| formula | space group | case | theory | remark | result |
|---|---|---|---|---|---|
| an isolated pair of neutral Ar and Cr atoms | - | lowest electronic state found, relative to the separate atoms | scalar-relativistic ωB97M-V | not checked against measurements | interaction energy (0.5 Å apart) 879.5 eV; interaction energy (0.6 Å apart) 518.8 eV; interaction energy (0.7 Å apart) 308.7 eV; interaction energy (0.8 Å apart) 182.5 eV; interaction energy (0.9 Å apart) 114.7 eV; interaction energy (1 Å apart) 76.98 eV |
| tetragonal ClGa₄La₃ | I4/mcm, No. 140 | r2SCAN structure | HSE06 + Boltzmann transport with a constant mean free path | the same calculation in r2SCAN missed its lab check; the mean Hall coefficient's sign depends on the scattering that is assumed | ordinary weak-field Hall coefficient at 295 K (negative if electron-like) (field along a) -8.99 ×10⁻¹⁰ m³/C; ordinary weak-field Hall coefficient at 295 K (negative if electron-like) (field along c) 6.38 ×10⁻¹⁰ m³/C; ordinary weak-field Hall coefficient at 295 K (negative if electron-like) (averaged over directions) -3.87 ×10⁻¹⁰ m³/C |
| amorphous In-Ga-Zn-O (In:Ga:Zn = 3:1:1) | - | In atom (bonded to 6 O; to 5 O without the defect; 2.73 Å from the defect) at interstitial H (charge -1; as a hydroxyl; nearest metals In at 2.7 Å, In at 2.7 Å, In at 3.0 Å, In at 3.3 Å and In at 3.5 Å) | r²SCAN | not checked against measurements; a learned potential made the glass; it may ionize in a larger cell; metals trap two of the electrons, and in HSE06 such forms are almost never as stable as charge +1; without the cell's charged background, about 0.2 eV higher per unit of positive charge; with the core hole its sign may differ | initial-state In 1s binding-energy shift (relative to its element's mean in the defect-free film) 0.31 eV; initial-state In 1s binding-energy shift (relative to the same atom without the defect) 0.30 eV |
| monoclinic hafnium oxide | - | C(O)–Sr(Hf), charge -2, at a 3-fold site of O, C1 symmetry | PBEsol at r2SCAN's lattice | - | bond length C-O (at the defect) 1.600 Å |
| isolated Rh adatom at an Sn-alloyed B-type step edge on Rh(111) (Sn in alternate edge sites) | - | - | transition-state theory on RPBE with PBEsol's prefactor | the same calculation in r2SCAN+rVV10 missed its lab check on barriers; the adatom is metastable, as it's lower once it enters or rearranges the surface; the added element's arrangement is assumed; only a scale, as the barrier is under 3 kT | rate per path of hopping on the terrace (400 °C) 1.2e+11 s⁻¹ |
| the gas-phase dissociation InMe(acac) → In(acac) + CH3 | - | acac: acetylacetonato | PBE0-D3(BJ)//ωB97X-D3(BJ) | not checked against measurements | bond dissociation energy at 0 K 0.74 eV |
| Zr(NMe2)4 adsorbed on bare Ru(0001) | - | coverage 0.99 per nm², intact | vdW-DF2 | the same calculation in r2SCAN+rVV10 missed its lab check | adsorption energy (negative if bound) -1.94 eV |
| OH-terminated disordered RuO₂ layer on Ru(0001) at 3.8 OH/nm², modelling native ruthenium oxide | - | reaction SiMe3(NMe2) → SiC5H15N(H)* (in which the surface's O-H bond parts, with what it took from the surface in brackets; SiMe3(NMe2) = (dimethylamino)trimethylsilane), 1.57 nm² cell | rev-vdW-DF2//r2SCAN+rVV10 | not checked against measurements; its electronic state is in doubt; one patch of a glass that a learned potential made | reaction energy (from the separated reactants to the adsorbed products) -1.32 eV |